{"compound": "Ag (100)/1L MoSi2N4 junction", "method": "r2SCAN+rVV10 with HSE06 band edges", "remark": "this method failed a lab check: a barrier's change between two contacts, against spectra", "Schottky barrier Φn [eV]": 0.114, "Schottky barrier Φp [eV]": 2.263}
{"compound": "I4/mmm TiAl3 (112) on Fm-3m NiSi2 (110)", "method": "r2SCAN+rVV10", "separation work [J m⁻²]": 2.72, "shortest interatomic distance across the interface [Å]": 2.46, "CPD [eV]": -0.48}
{"compound": "SrSi/GaN (0001) interface", "method": "r2SCAN with HSE06 band edges", "remark": "this method failed its lab check", "Schottky barrier Φn [eV]": 0.53, "Schottky barrier Φp [eV]": 2.62}
{"compound": "vertical MoS2/W0.25Mo0.75Se2 heterostructure of monolayers", "method": "r2SCAN+rVV10 with HSE06 band edges", "conduction band offset Ec(top layer) − Ec(bottom layer) [eV]": -0.408}
{"compound": "I-43m Li3NbO4(100) on P213 ZrOS(100)", "method": "r2SCAN+rVV10 with HSE06 band edges", "valence band offset Ev(film) − Ev(substrate) [eV]": -1.91, "conduction band offset Ec(film) − Ec(substrate) [eV]": 0.09}
{"compound": "Fd-3m Ge (100) on R-3 Ba2BiSbO6 (01-12)", "method": "r2SCAN+rVV10", "shortest interatomic distance across the interface [Å]": 1.83}
{"compound": "Ta2AlC/AlN (000-1) interface", "method": "r2SCAN with HSE06 band edges", "remark": "this method failed its lab check", "Schottky barrier Φn [eV]": 2.77, "Schottky barrier Φp [eV]": 2.84}
{"compound": "largely disordered PtTi on amorphous HfO2 with 2 O/nm² between them", "method": "r2SCAN with HSE06 band edges", "remark": "a learned potential made the glass; doubtful", "Schottky barrier Φp [eV]": 3.881}
{"compound": "a-Al0.6Sr0.4O1.3/Ge interface", "method": "dielectric-dependent PBE0", "remark": "a learned potential made the glass; this method failed its lab check", "theoretical band gap of the dielectric [eV]": 6.156}
{"compound": "P4/mbm KAlF4 (001) covered by P63/mmc Mg (0001)", "method": "r2SCAN+rVV10 with HSE06 band edges", "remark": "this method failed a lab check: a barrier's change between two metals on one substrate", "Schottky barrier Φn [eV]": 5.11, "Schottky barrier Φp [eV]": 4.59}
{"compound": "F-43m BP (110) on Pnma GdScO3 (100)", "method": "r2SCAN+rVV10", "separation work [J m⁻²]": 1.75, "shortest interatomic distance across the interface [Å]": 1.46, "interface dipole potential step ΔV [eV]": 2.10}
{"compound": "Ga0.6875In0.3125Sb/In0.625Ga0.375As0.75Sb0.25 heterostructure, pseudomorphic on GaSb(001)", "method": "HSE06 + spin-orbit coupling", "conduction band offset Ec(second layer) − Ec(first layer) [eV]": -0.676, "valence band offset Ev(first layer) − Ev(second layer) [eV]": 0.423, "theoretical band gap Eg of the first layer [eV]": 0.351, "theoretical band gap Eg of the second layer [eV]": 0.098}
{"compound": "Fd-3m Si (110) on I-42d AgGaS2 (110)", "method": "r2SCAN+rVV10", "separation work [J m⁻²]": 1.65, "shortest interatomic distance across the interface [Å]": 2.16, "interfacial dipole shift [eV]": 0.08}
{"compound": "Pt3Sn(111) on TaSi2(10−11) (C40 structure)", "method": "r2SCAN+rVV10", "interfacial separation [Å]": 1.61}
{"compound": "R-3m KHoS2 (10-11) covered by P4/mmm CoPt (100)", "method": "r2SCAN+rVV10 with HSE06 band edges", "remark": "this method failed a lab check: a barrier's change between two metals on one substrate; 4f levels left out", "Schottky barrier Φn [eV]": 1.55, "Schottky barrier Φp [eV]": 1.63}
{"compound": "Y2C/6H-SiC (000-1) interface", "method": "r2SCAN with HSE06 band edges", "remark": "this method failed its lab check", "Schottky barrier Φn [eV]": 2.26, "Schottky barrier Φp [eV]": 0.65}